Calculated properties

| Crystal | Space group | Theory | Imaginary dielectric function ε2 (interband only) at 0.5 eV | Imaginary dielectric function ε2 (interband only) at 0.75 eV | Imaginary dielectric function ε2 (interband only) at 1 eV | Imaginary dielectric function ε2 (interband only) at 1.25 eV | Imaginary dielectric function ε2 (interband only) at 1.5 eV | Imaginary dielectric function ε2 (interband only) at 2 eV |
|---|---|---|---|---|---|---|---|---|
| Rh5SnB2 | #71 | r²SCAN | 88 | 58 | 40 | 37 | 31 | 21 |